{"compound": "a stack of WS2, MoS2 and WS2 (bottom to top) in AbA CaC AcA stacking", "system": "sites lettered from the bottom, anions in capitals, strained to a common lattice", "method": "optB86b-vdW", "remark": "not checked against measurements", "interplanar spacing across the van der Waals gap between layers 1 and 2 from the bottom [Å]": 3.056, "interplanar spacing across the van der Waals gap between layers 2 and 3 from the bottom [Å]": 3.068}
{"compound": "formation of Ta(NH₂)* and (CH₃)₃CN* from Ta((CH₃)₃CN)(NH₂)* on the N-terminated (10-11) facet of ε-phase TaN", "method": "rev-vdW-DF2", "remark": "this method missed its lab check", "activation energy (Ea) relative to the adsorbed reactant state [eV]": 1.15}
{"compound": "Co(0001) (clean surface)", "system": "ordered monolayer of the carboxylic acid C7H6O2 (R-COOH → RCOO* + ½ H2, R = phenyl), 4.76 molecules per nm², 2 per cell", "method": "r2SCAN+rVV10 on rev-vdW-DF2 geometries", "remark": "this kind of calculation missed its lab check; such changes were mostly too negative", "work function shift ΔΦ on coating [eV]": -1.85}
{"compound": "bixbyite In₂O₃", "space_group": "Ia-3", "system": "nitrogen-silicon pair (N_O–Si_In), charge +3, C1 symmetry, local vibrational mode: the 2nd highest of 6, shared by the defect's N and Si", "method": "r2SCAN", "remark": "its lab check passed, but had no case like this", "harmonic vibrational frequency [cm-1]": 781, "ν̃_harm (¹⁴N → ¹⁵N at the defect's N) [cm-1]": 769, "harmonic frequency with the defect's ²⁸Si replaced by ³⁰Si [cm-1]": 771}
{"compound": "Si(001)-(2×1)-Cl surface with SB steps (rebonded)", "system": "reaction SiH2(g) + Cl* → SiH2Cl* (insertion in a surface bond) at a surface Si atom that is rebonded to a step, 4.73 nm² cell", "method": "rev-vdW-DF2//r2SCAN+rVV10", "remark": "not checked against measurements; a higher saddle may lie on the way", "Ea (relative to the adsorbed state) [eV]": 1.10}
{"compound": "IrAl intermetallic", "space_group": "Pm-3m", "system": "nitrogen interstitial (Nᵢ)", "method": "r2SCAN", "point-defect relaxation volume from a 216-site supercell calculation [Å^3]": 10.3, "d_min(defect–Ir) [Å]": 1.97, "Bader net charge of the nitrogen atom forming the defect [e]": -2.12}
{"compound": "aqueous cleavage of the Sn-O bond of Sn(OH)3-OZn(OH)(H2O)2 (a cluster model of an oxide of In, Ga, Zn or Sn, such as IGZO or ITO) by acid hydrolysis with H3O⁺", "system": "3 further explicit waters, etchant at 1 mol/L, hydrolysis", "method": "ωB97M-V/SMD//B3LYP-D4", "remark": "this method missed its lab check; includes the metal's uptake of water; the metal may hold too few waters; forms with a further bridge, which can be much lower, were left out", "Gibbs energy change ΔG for forming the prereaction complex from the separated reactants at 25 °C [kJ/mol]": -114.3, "Gibbs free energy of activation for Sn–O bond cleavage at 25 °C relative to the separated reactants [kJ/mol]": -38.2, "G(product complex) − G(separated reactants) at 25 °C [kJ/mol]": -85.6}
{"compound": "model native oxide of Cu: Cu₂O(100), bridging OH coverage 5.6 per nm²", "system": "reaction O-H* + CoCp2 → O-Co(C5H5)* + CpH (CoCp2 = bis(cyclopentadienyl)cobalt), 1.43 nm² cell", "method": "r2SCAN+rVV10", "remark": "this method missed its lab check on barriers; a spin crossing wasn't calculated", "activation energy Ea referenced to the adsorbed state [eV]": 1.18, "ΔE‡ relative to the separated reactants [eV]": 0.39}
{"compound": "reduced-density amorphous InGaZnO₄ (ρ = 5.24 g cm⁻³)", "system": "Zn atom (bonded to 4 O; 3.61 Å from the defect) at interstitial H (charge -1; as a hydroxyl; nearest metals Zn at 2.6 Å, In at 2.7 Å, In at 2.7 Å, Ga at 3.0 Å and Ga at 3.3 Å)", "method": "r2SCAN", "remark": "not checked against measurements; a learned potential made the glass; metals trap two of the electrons, and in HSE06 such forms are almost never as stable as charge +1; includes a lasting rearrangement of the glass; without the cell's charged background, about 0.2 eV higher per unit of positive charge; with the core hole its sign may differ", "Zn 1s binding energy shift without final-state effects, relative to the Zn average in the defect-free film [eV]": 0.07, "change in the atom's initial-state Zn 1s binding energy on introducing the defect [eV]": 0.09}
{"compound": "cubic Y₂O₃", "system": "silicon-vacancy pair (Si_Y–Vac_Y), in the lowest form on its migration path", "method": "HSE06", "remark": "a rival form or path lies close; not checked against measurements", "lowest principal value of the defect elastic dipole, q = -2, Fermi energy at the valence-band maximum (expansion positive) [eV]": -11.6, "intermediate principal double-force moment of the defect (elastic dipole, positive = expansive), charge -2, Fermi level at the top of the valence band [eV]": 2.8, "largest eigenvalue of the defect force-dipole tensor at charge -2, with the Fermi level at the valence band edge (positive when the defect expands the lattice) [eV]": 16.4}
{"compound": "substrate-free HfO₂ film 5 cation layers thick, cut parallel to the (101) plane of the tetragonal P42/nmc crystal", "system": "indexed on a 3.6 × 3.6 × 5.2 Å cell, with 4 × (O replaced by 2 F) on each face per 45 Å² cell", "method": "r2SCAN on r2SCAN+rVV10 geometries", "remark": "not checked against measurements", "parent bulk phase energy with the monoclinic (P21/c) bulk set to zero [meV per cation]": 147.5}
{"compound": "isolated neutral V–Cd diatomic system", "system": "lowest electronic state found, spin-unrestricted", "method": "scalar-relativistic r2SCAN", "remark": "spin-contaminated, so the true ground state's may differ", "number of unpaired electrons (nα − nβ) at r = 0.25 Å": 1}
{"compound": "protonolysis reaction PtCl₂(CO)₂ + (CH₃)₃CNH₂ → Pt((CH₃)₃CNH)Cl(CO)₂ + HCl in the gas phase", "method": "ωB97X-D3(BJ)", "length of the reacting Pt–Cl bond in the first reactant [Å]": 2.28, "Mayer bond order of the first reactant's reacting platinum–chlorine bond": 0.81, "Hirshfeld partial charge on the Pt atom of the first reactant [e]": 0.33, "H–N bond length (reacting bond, second reactant) [Å]": 1.02, "Mayer bond order in reactant 2 of the H–N bond involved in the reaction": 0.99}
{"compound": "an isolated pair of neutral Y and Te atoms", "system": "lowest electronic state found, relative to the separate atoms", "method": "scalar-relativistic r2SCAN", "remark": "not checked against measurements", "interatomic potential at 1.4 Å [eV]": 55.04, "interatomic potential at 1.5 Å [eV]": 38.16, "interatomic potential at 1.6 Å [eV]": 25.96, "interatomic potential at 1.8 Å [eV]": 10.48, "interatomic potential at 2 Å [eV]": 2.187, "interatomic potential at 2.2 Å [eV]": -1.889}
{"compound": "amorphous SiO₂ surface with 4.1 OH groups per nm²", "system": "band of the bend of OH bonded to Si (mixed with the Si-O stretch of OH bonded to Si; motion of the slab's own bonds; the higher in wavenumber of 2 such; one mode per cell) at the reacting site before the step O-H* + SiMe3Cl → O-SiMe2Cl* + CH4, 1.5 nm² cell", "method": "rev-vdW-DF2", "remark": "not checked against measurements; one small patch, and a learned potential made the glass; less sure, as it couples to atoms that were held", "infrared band strength per cell for out-of-plane polarisation [km/mol]": 87}
{"compound": "a-InGaO (In:Ga = 1:2)", "system": "Ga atom (bonded to 4 O; to 5 O without the defect; 3.95 Å from the defect) at an O vacancy holding one H (charge -1; as H on metal; the missing O was bonded to 2 In and 2 Ga; nearest metals Ga at 1.9 Å, Ga at 2.4 Å, In at 2.5 Å, In at 2.6 Å and In at 2.7 Å)", "method": "r2SCAN", "remark": "not checked against measurements; a learned potential made the glass; metals trap two of the electrons, and in HSE06 such forms are almost never as stable as charge +1; without the cell's charged background, about 0.2 eV higher per unit of positive charge; with the core hole its sign may differ", "Ga 1s binding energy shift without final-state effects, relative to the Ga average in the defect-free film [eV]": -0.01, "change in the atom's initial-state Ga 1s binding energy on introducing the defect [eV]": 0.46}
{"compound": "bare (0001) face of ruthenium", "system": "(cyclopentadienyl)tris(dimethylamido)hafnium adsorbed on a full inhibitor layer of aniline (bound by aniline → C6H6N* + ½ H2; 1.9 per nm²), 1.57 nm² cell", "method": "r2SCAN+rVV10", "remark": "not checked against measurements", "ΔE_ads for the molecularly adsorbed state (negative = stable) [eV]": -1.16}
{"compound": "OH-terminated amorphous Al₂O₃ (7.2 OH nm⁻²)", "system": "reaction O-H* + WCl5 → O-WCl4* + HCl at a full inhibitor layer of acetic acid (bound by AcOH + OH* → C2H3O2* + H2O; 5.4 per nm²), 1.11 nm² cell", "method": "HSE06-D3(BJ)//r2SCAN+rVV10", "remark": "not checked against measurements; a surface atom is drawn up, over an unknown barrier; an unconfirmed saddle; one patch of a glass that a learned potential made; other bonds change too; the reference layer relaxed to a lower form; the slab has a lower form", "ΔE‡ relative to the separated reactants [eV]": 1.48, "activation energy Ea referenced to the adsorbed state [eV]": 2.92, "increase in TS energy caused by the inhibitor, relative to the uninhibited surface, each at its best site [eV]": 3.02}
{"compound": "otherwise hydrogen-terminated Si(110) surface", "system": "reaction SiH3* → SiH* + H2(g) (elimination from an adsorbed fragment; the group's H leaves with one of its own H atoms) at two bonded surface atoms (Ge-SiH3 and Ge-H), 1.25 nm² cell", "method": "HSE06-D3(BJ)//r2SCAN+rVV10", "remark": "not checked against measurements", "energy change of reaction, final state = separated products [eV]": 2.06, "energy change of reaction up to the adsorbed products [eV]": 1.96, "E_des of the gaseous product [eV]": 0.10}
{"compound": "m-Hf₀.₅Zr₀.₅O₂ (001) slab in vacuum (P21/c, 6 cation layers)", "system": "Hf and Zr in alternate planes, with 2 HCl taken up on each face per 27 Å² cell", "method": "PBEsol on r2SCAN+rVV10 geometries", "remark": "not checked against measurements", "surface energy γ (mean of both faces, relative to the crystal and free HCl at 0 K) [J m-2]": -0.14, "energy with respect to the bulk monoclinic (P21/c) phase and isolated HCl at 0 K [meV per cation]": -40.1, "parent bulk phase energy with the monoclinic (P21/c) bulk set to zero [meV per cation]": 0.1, "binding energy per adsorbed HCl relative to the pristine film (negative for favorable binding) [eV]": -1.465}
{"compound": "silicon-rich a-SiN:H ([H] = 13 at.%, cell composition Si₅₂N₅₆H₁₆)", "system": "reaction Si-N + HF → Si-F + H-N of one molecule with one Si-N bond, at the bond with the lowest transition state found", "method": "PBE0-D3(BJ) on r2SCAN+rVV10 geometries", "remark": "barely checked against measurements; the glass is a bond-switching model; probably about 0.2 eV too low, to judge by coupled cluster on molecules; the molecule may have easier ways to react; the attacked bond doesn't fully break", "energy barrier relative to the most stable pre-reaction complex at the bond [eV]": 0.45}
{"compound": "polar dissociation of an isolated SnH₂F molecule to SnHF⁺ and H⁻ by electron impact", "method": "B2GP-PLYP-D3(BJ)//ωB97X-D3(BJ)", "remark": "not checked against measurements", "thermodynamic threshold energy at 0 K [eV]": 10.26}
{"compound": "Co/NiSi(010) (single adatom, clean surface, Pnma setting with b shortest)", "method": "r2SCAN+rVV10", "remark": "functionals disagree on its spin; the thin slab distorts; the surface is metastable, as it has a lower form", "d_min(adatom–Si) at the saddle point of the lowest-energy hopping path [Å]": 2.19, "vertical distance above the clean surface's outermost atom at the saddle of the minimum-barrier hop [Å]": 1.21, "Bader charge at the saddle point of the lowest-barrier hop [e]": 0.00, "absolute Hirshfeld spin moment of the adatom at the saddle point of the easiest hop [μB]": 1.93}
{"compound": "cubic rocksalt (B1) GaN with zinc and molybdenum substituting 12.5% and 4.17% of the cations, respectively", "system": "stress-free, one quasi-random Ga40Zn6Mo2N48 cell", "method": "PBEsol", "remark": "the same calculation in r2SCAN+rVV10 missed its lab check", "total energy relative to the wurtzite structure [meV per formula unit]": 710.9}